Simulation summary

Q: What does r2SCAN meta-GGA give for cubic CrMnRhGe [F-43m]?
A: The bulk-to-shear modulus ratio is 3.34.

Q: What does HSE06 with a spin-orbit shift give for 1L-GeBi2Te4/1L-SnSe2?
A: The computed energy gap of SnSe2 is 1.452 eV and the computed energy gap of GeBi2Te4 is 0.532 eV.